First-principles data

r2SCAN+rVV10 gives FrScO2 [P4/nmm] a bulk modulus of 44 GPa.
r2SCAN gives Sr8Hf2TiGe5O24 [I41/amd] a bulk modulus of 189 GPa.